Formula & Space group & System & Functional & Remark & Result \\
\hline
AlN & R3m & +1.6% uniaxial strain along [0001] & r2SCAN & - & energy relative to the unstrained cell 3.377 meV/atom; uniaxial stress, positive in tension 6.688 GPa \\
beryllium zinc selenide BeZn$_{3}$Se$_{4}$ & Pm, no. 6 & +2.4% biaxial strain parallel to (010), zero out-of-plane strain & r2SCAN & - & energy relative to the unstrained cell 11.98 meV/atom; mean in-plane stress, positive in tension 3.568 GPa \\
GaAs & P42/mnm & +1.2% biaxial strain in the (001) plane & Tersoff (force field) & - & energy relative to the unstrained cell 1.526 meV/atom; mean in-plane stress, positive in tension 0.847 GPa \\
Ge1 Mg1 N2 & R-3m, no. 166 & ε = +1% along [11-20], all other strain components zero & PBEsol+D3 & - & energy relative to the unstrained cell 1.292 meV/atom; uniaxial stress, positive in tension 4.307 GPa \\
Al2 P1 Sb1 & P3m1, no. 156 & +3% biaxial strain parallel to (0001), zero out-of-plane strain & PET-OMAD-S (machine-learned potential) & - & energy relative to the unstrained cell 19.12 meV/atom; mean in-plane stress, positive in tension 3.955 GPa \\
Ca2 S1 Se1 & R-3m, no. 166 & (0001) biaxial strain, ε = +0.75% & PET-OMAD-S (machine-learned potential) & - & energy relative to the unstrained cell 0.826 meV/atom; mean in-plane stress, positive in tension 0.738 GPa \\
Ge3 O2 Se4 & P1, no. 1 & (010) biaxial strain, ε = +1.2% & LDA & - & energy relative to the unstrained cell 1.468 meV/atom; mean in-plane stress, positive in tension 0.874 GPa \\
cadmium mercury telluride CdHg$_{5}$Te$_{6}$ & P3m1, no. 156 & under uniaxial strain of +1.6% in the [0001] direction & LDA & - & energy relative to the unstrained cell 1.470 meV/atom; uniaxial stress, positive in tension 0.894 GPa \\
Hg5 Se4 Te1 & R3m, no. 160 & under uniaxial strain of -2.4% in the [0001] direction & Stillinger-Weber (force field) & - & energy relative to the unstrained cell 2.913 meV/atom; uniaxial stress, positive in tension -1.313 GPa \\
SnSiC & P-3m1 & +3% uniaxial strain along [1-100], other dimensions held & HSE06 & - & energy relative to the unstrained cell 10.57 meV/atom; uniaxial stress, positive in tension 6.167 GPa \\
In4 P1 Sb3 & Cm, no. 8 & ε = +2% along [001], all other strain components zero & SevenNet-l3i5 (machine-learned potential) & - & energy relative to the unstrained cell 2.728 meV/atom; uniaxial stress, positive in tension 1.284 GPa \\
Ca1 Cu1 F1 Te1 & P4/nmm, no. 129 & +1.5% biaxial strain parallel to (001), zero out-of-plane strain & PBEsol & - & energy relative to the unstrained cell 3.394 meV/atom; mean in-plane stress, positive in tension 2.170 GPa \\
chalcopyrite MgGeP$_{2}$ & - & ε = +2.4% along [001], all other strain components zero & r2SCAN+D3(BJ) & - & energy relative to the unstrained cell 3.382 meV/atom; uniaxial stress, positive in tension 2.069 GPa \\
Ba5Ta4O15 & P-3m1 & +1% biaxial strain in the (0001) plane & PET-OMAD-S+D3(BJ) (machine-learned potential) & - & energy relative to the unstrained cell 2.317 meV/atom; mean in-plane stress, positive in tension 2.631 GPa \\
beta-HgS & - & under uniaxial strain of +1% in the [001] direction & PET-MAD-S 1.6+D3(BJ) (machine-learned potential) & - & energy relative to the unstrained cell 0.097 meV/atom; uniaxial stress, positive in tension 0.139 GPa \\
InTe & R3m & -4.5% biaxial strain in the (0001) plane & r2SCAN+D3(BJ) & - & energy relative to the unstrained cell 33.95 meV/atom; mean in-plane stress, positive in tension -3.580 GPa \\
Ge2 Si1 & I-4m2, no. 119 & shear strain of +1.5% between the [001] and [110] directions & GFN1-xTB (tight binding) & - & energy relative to the unstrained cell 0.750 meV/atom; shear stress 0.680 GPa \\
VPd$_{3}$ intermetallic & Pm-3m, no. 221 & under uniaxial strain of +0.75% in the [111] direction & HSE06 & not the ground state; doubtful & energy relative to the unstrained cell 0.600 meV/atom; uniaxial stress, positive in tension 1.680 GPa \\
orthorhombic GdScO$_{3}$ & - & under uniaxial strain of +1% in the [100] direction & rigid-ion Morse (force field) & - & energy relative to the unstrained cell 0.953 meV/atom; uniaxial stress, positive in tension 2.392 GPa \\
indium gallium aluminum arsenide InGa$_{2}$AlAs$_{4}$ & Amm2, no. 38 & ε = -3% along [100], all other strain components zero & r2SCAN & - & energy relative to the unstrained cell 9.269 meV/atom; uniaxial stress, positive in tension -4.207 GPa \\
aluminum antimonide AlSb & P6$_{3}$/mmc, no. 194 & +2% biaxial strain parallel to (0001), zero out-of-plane strain & rMS-RPBEl & doubtful & energy relative to the unstrained cell 8.172 meV/atom \\
In2Ga2PAs3 & P3m1 & +3.6% uniaxial strain along [0001], other dimensions held & vdW-DF2 & - & energy relative to the unstrained cell 10.34 meV/atom; uniaxial stress, positive in tension 3.049 GPa \\
Na4AuIBrCl & P2/m & -0.8% uniaxial strain along [001] & MACE-MPA-0 (machine-learned potential) & - & energy relative to the unstrained cell 0.124 meV/atom; uniaxial stress, positive in tension -0.174 GPa \\
rock-salt MgSe & Fm-3m & -2.25% uniaxial strain along [111] & PET-MAD-S 1.6 (machine-learned potential) & - & energy relative to the unstrained cell 3.938 meV/atom; uniaxial stress, positive in tension -2.699 GPa \\
Ba3 Hf1 O9 Ti1 Zr1 & P3m1, no. 156 & +2% biaxial strain parallel to (0001), zero out-of-plane strain & PET-OMat-S+D3(BJ) (machine-learned potential) & - & energy relative to the unstrained cell 13.12 meV/atom; mean in-plane stress, positive in tension 7.104 GPa \\
ZrNiCuAl intermetallic & F-43m, no. 216 & +1.5% biaxial strain parallel to (001), zero out-of-plane strain & MACE-MPA-0 (machine-learned potential) & - & energy relative to the unstrained cell 6.122 meV/atom; mean in-plane stress, positive in tension 4.263 GPa \\
MgGa2HfO6 & R3 & -2.4% uniaxial strain along [11-20] & MACE-MPA-0 (machine-learned potential) & - & energy relative to the unstrained cell 3.902 meV/atom; uniaxial stress, positive in tension -4.704 GPa \\
Cl4 Cs2 F2 Se1 & I4/mmm, no. 139 & under uniaxial strain of +2.25% in the [110] direction & r2SCAN+SOC & - & energy relative to the unstrained cell 0.594 meV/atom; uniaxial stress, positive in tension 0.293 GPa \\
As1 La2 O2 Sb1 Zn2 & P4mm, no. 99 & (001) biaxial strain, ε = +0.8% & MACE-MPA-0 (machine-learned potential) & - & energy relative to the unstrained cell 0.929 meV/atom; mean in-plane stress, positive in tension 0.909 GPa \\
Al1 P1 S3 Se1 & P1, no. 1 & (001) biaxial strain, ε = -0.8% & MS-PBEl & - & energy relative to the unstrained cell 0.296 meV/atom; mean in-plane stress, positive in tension -0.183 GPa \\
wurtz-stannite MgCu$_{2}$SiS$_{4}$ & - & +1.5% biaxial strain parallel to (001), zero out-of-plane strain & TM & doubtful: the cell may not be fully relaxed & energy relative to the unstrained cell 3.745 meV/atom; mean in-plane stress, positive in tension 2.480 GPa \\
Cd3 Mg1 S3 Se1 & P3m1, no. 156 & (0001) biaxial strain, ε = +1.2% & AM05 & - & energy relative to the unstrained cell 1.961 meV/atom; mean in-plane stress, positive in tension 1.068 GPa \\